DFT results

Calculations on the reaction Ir(CH2CHCH2)* → Ir* + CH2CHCH2* on Si-terminated IrSi(011) (axes b < a < c) with optB88-vdW//rev-vdW-DF2 (remark: the same calculation in rev-vdW-DF2 missed its lab check; the surface itself rearranges; the barrier may be far too high, as the path may not begin at the reactant's lowest pose) yield an activation barrier relative to the adsorbed reactant of 1.38 eV.

With optB88-vdW//rev-vdW-DF2, we obtain for the reaction Nb(Cp)* → Nb* + (Cp)* on Si-terminated NbSi2(10-12) (remark: the same calculation in rev-vdW-DF2 missed its lab check; a much lower path may exist; DFT didn't follow the whole path) an activation barrier relative to the adsorbed reactant of 2.98 eV.